Computed values

Calculations on Y2Cu2Zn (space group Immm) with DFT-r2SCAN yield a calculated band gap of 0.00 eV.
Calculations on LaAgMgIn4 (space group P4/mmm) with PBEsol+D3(BJ) yield a density of states within about 0.4 eV of the Fermi level of 0.386 states/eV per atom and an energy of mixing from LaAgIn5 and LaAgMg5 in the P4/mmm structure of -47.06 meV/atom.
With DFT-PBEsol, we obtain for In2SnPb (space group F222) a volume of 27.1 Å³ per atom.
Calculations on ZrGaGe2 (space group I4/mmm) with DFT-r2SCAN (remark: without LO-TO splitting) yield a highest zone-center phonon of 203 cm⁻¹.
Calculations on Ni2AuSn2 (space group P3m1) (at 12 GPa) with DFT-r2SCAN yield a lowest optical phonon at the zone centre (negative if imaginary) of 85.27 cm⁻¹.
With DFT-PBEsol, we obtain for BeZn3Se4 (space group P-43m) a static dielectric constant of 9.7.
With PET-OMat-S (machine-learned potential), we obtain for ZnIn4As4S (space group R3m) a lowest optical phonon at the zone centre (negative if imaginary) of 31.07 cm⁻¹.
With GFN1-xTB (tight binding), we obtain for Zr3S2Se4 (space group P-3m1) (ε_biax = -2% in the (0001) plane) (remark: doubtful: it relaxed to a cell whose proportions differ from the given one's by over 8%) an energy relative to the unstrained cell of 6.038 meV/atom and a mean in-plane stress, positive in tension of -2.127 GPa.
Calculations on MnFe2In3 (space group Cmmm) with DFT-HSE06 yield a formation energy of 0.07 eV per atom.
Calculations on LaLuS2 (space group R-3m) with SOGGA yield a resistivity times mean free path, ρλ (in the basal plane) of 14.03 10⁻¹⁶ Ω m² and a resistivity times mean free path, ρλ (along c) of 15.51 10⁻¹⁶ Ω m².
Calculations on CaLiIn5 (space group P4/mmm) with DFT-PBEsol yield a volume of 23.9 Å³ per atom.
With DFT-r2SCAN, we obtain for SrGeF (space group R-3m) (remark: without LO-TO splitting) a highest zone-center phonon of 281 cm⁻¹.
With DFT-HSE06, we obtain for Ni2Al (space group P-62m) a calculated band gap of 0.00 eV.
Calculations on ordered In0.25Ga0.25Al0.5N (space group Amm2) with PET-OMAD-S (machine-learned potential) yield a bulk modulus of 172 GPa.
Calculations on Ni3AgN (space group Pm-3m) (ε_biax = +3% in the (001) plane) with DFT-PBEsol yield a volume of 11.1 Å³ per atom.
With GW (G0W0 from PBE), we obtain for Ga2S2Te (space group I41md) a calculated band gap of 3.36 eV.
Calculations on W2Mo4RuAg (space group Pmmm) with DFT-r2SCAN yield a density of 12.78 g/cm³, a mean distance to the nearest neighbour of 2.518 Å, a lattice constant a of 4.961 Å, a lattice constant b of 4.994 Å, a lattice constant c of 5.039 Å and a mean distance from the Ag site to its 12 nearest neighbours of 2.810 Å.
With DFT-r2SCAN, we obtain for Ba2LuPO6 (space group Fm-3m) (ε_biax = +0.8% in the (001) plane) (remark: without LO-TO splitting) a highest zone-center phonon of 745 cm⁻¹.
Calculations on ordered Mg0.5Cd0.25Zn0.25O (space group R-3m) with MACE-MPA-0 (machine-learned potential) yield a formation energy of -2.03 eV per atom.
Calculations on trigonal GeSb4Te7 (-0.75% strain applied along the [11-20] axis) with DFT (LDA) yield a calculated smallest direct gap of 0.227 eV.
With DFT-PBEsol, we obtain for MnCoF6 (space group R-3) (remark: not the ground state) a magnetic moment of 0.75 μB per atom.
Calculations on Mn2Ge (space group P63/mmc) (-1% biaxial strain in the (0001) plane) with DFT-PBEsol yield a lowest optical phonon at the zone centre (negative if imaginary) of -90.10 cm⁻¹.
With DFT-HSE06, we obtain for ordered Ga0.75Al0.25P0.75As0.25 (space group Amm2) a formation energy of -0.54 eV per atom.
Calculations on CaRhNiPb2 (space group I-4m2) with DFT-r2SCAN yield a volume of 22.4 Å³ per atom.